{"formula": "Hf3BSe3", "sg": "P21/m", "case": "(010) surface, 8.9 Å film", "xc": "PBEsol", "E_vac − E_F [eV]": 4.72}
{"formula": "orthorhombic YCu₃Ga₂", "sg": "Cmmm, #65", "case": "substitutional Zn impurity at the Cu site (Zn_Cu) (8-fold site), 1 in every 18 substituted", "xc": "vdW-DF-C09", "remark": "doubtful: it includes the strain energy of another functional's geometry", "ΔE_sub [eV]": -0.28}